Calculated properties

An O atom (neighbours Ga at 1.83 Å (which has 4 O), Ga at 1.89 Å (4 O), In at 2.18 Å (4 O); 3.29 Å from the defect) at interstitial H (charge -1; as H on metal; nearest metals In at 1.8 Å, Ga at 2.5 Å, Ga at 2.7 Å, Ga at 2.9 Å and Ga at 3.0 Å) in a-In-Ga-O (cation ratio In:Ga = 1:5) was studied in r2SCAN (remark: such values missed their lab check; a learned potential made the glass; usually not the lowest form at this charge), where its ¹⁷O QCC (C_Q) equals 4.80 MHz and its electric-field-gradient (EFG) asymmetry η equals 0.78.
Within HSE06-D3(BJ)//r2SCAN+rVV10 with a CCSD(T) cluster correction, the etch step (*O)3SiF + FNO(g) → (*O)2SiF2 + *ONO (FNO breaking the Si-O back bond) on a-SiO₂ with F at an areal density of 4.1 × 10¹⁴ cm⁻² (fourfold-coordinated Si, initially 1.56 Å from F and 1.61/1.62/1.64 Å from its O neighbors, 1.64 Å bond dissociates, 1.45 nm² simulation cell) (remark: r2SCAN+rVV10 missed its lab check on barriers; a lower path may exist; one patch of a glass that a learned potential made; one site of one small amorphous model; the surface is metastable, as it has a lower form) is found to have an E_act (adsorbed reactants → TS) of 0.73 eV, a saddle-point energy relative to the separated-reactant asymptote of 0.46 eV, a reverse activation energy of 1.77 eV and an effective activation energy E_a,eff (greatest rise from any state to any later state) of 0.73 eV.
Within transition-state theory on r2SCAN+rVV10, the reaction Ge-Se + CH3OH → Ge-OCH3 + H-Se of one molecule with one Ge-Se bond in vitreous GeSe (at one 2.58 Å bond picked as typical, with the attacked Ge bonded to 2 Se and 1 Ge, and the leaving Se to 3 Ge at angles of 92° and 93° to the bond) (remark: not checked against measurements; a learned potential made the glass; other bonds change too; may be several orders of magnitude too high; no tunnelling or back reaction) is found to have a log₁₀ of the elementary-step rate constant in s⁻¹ once the molecule has reached the bond, at 25 °C of -18.5.
B substituting for Si at the coincidence interface of tetragonal MoSi2(110) with bcc Ta(110) (one solute atom per 1.06 nm², matched at 3:7 surface cells, rotated by 24.7°, Ta strained by 1.4% and -3.1%) was studied in RPBE (remark: not checked against measurements; an idealized interface, with no sites tried inside the Ta; the solute relaxes over 1 Å off that site), where its lowest segregation energy, referenced to a substitutional site in bulk MoSi₂ (negative values favour segregation) equals -0.17 eV.
Within LAK on r2SCAN geometries, an O atom (bonded to 2 Ga and 1 Zn; 2.68 Å from the defect) at an O vacancy holding one H (charge +1; as H on metal; the missing O was bonded to 1 Ga and 3 Zn; nearest metals Zn at 1.6 Å, Ga at 2.3 Å, Zn at 2.5 Å, Ga at 3.0 Å and Zn at 3.2 Å) in amorphous oxide with a metal composition of In:Ga:Zn = 1:3:6 (remark: such values missed their lab check; a learned potential made the glass) is found to have a ¹⁷O QCC (C_Q) of 3.45 MHz.
Within r2SCAN + one-dimensional multiphonon theory with HSE06 coupling, a complex of a S-on-C substitution and a N interstitial defect in 4H-silicon carbide (at a hexagonal (h) C lattice site, total spin moment 0 μB in the +1 charge state and 1 μB in the 0 charge state, a metastable rather than ground state in the 0 charge state) (remark: one charge is never the lowest (negative U); from an extrapolated curve; near or past the s-wave limit, so it only shows fast capture; such values missed their lab check badly, and real capture can be far faster) is found to have a direct non-radiative multiphonon capture cross-section for electrons at 300 K, defect initially in charge state +1 of 1.6e-13 cm².
(Ba, Mo) co-doped monoclinic HfO₂ (P21/c) with 3.12% Ba and 3.12% Mo on the cation sites (fully relaxed, single Hf₃₀BaMoO₆₄ SQS) was studied in HSE06 (remark: not checked against measurements), where its shortest edge length of the pseudo-cubic unit cell equals 5.154 Å, its intermediate pseudocubic lattice parameter equals 5.193 Å and its longest pseudocubic lattice parameter equals 5.320 Å.
A C atom (in C12H33HfN4; bonded to 3 H and C; one of 4 alike) of reacted Hf(NEtMe)4 (turned into C12H33HfN4 (with H from the slab, on O)) on (0001) face of beta-Si₃N₄ bearing 6.0 OH and 6.0 NH species per square nanometre (surface coverage 0.67 nm⁻²) was studied in r2SCAN on r2SCAN+rVV10 geometries (remark: the surface is metastable, as it has a lower form; other products may be lower), where its ground-state Bader charge of C equals 0.02 e, its final-state Bader charge of C, including the core-hole charge equals -1.08 e, its adsorbate's uptake of Bader electrons in response to core ionisation (overstates the charge transfer) equals 0.09 and its initial-state C 1s CLS range over like atoms (max − min) equals 0.16 eV.